Simulation summary

Task: estimate the DFT-HSE06 result for Zn2Be4SeS5 (Cm) (carriers: electrons).
Answer: minimum vertical separation between the two lowest conduction bands near the CBM (HSE06, up to 5 eV) 1.18 eV

Task: estimate the r²SCAN+rVV10 result for TaNi5Bi2(001) (I4/mmm) (non-spin-polarized).
Answer: specific surface energy 0.39 J/m²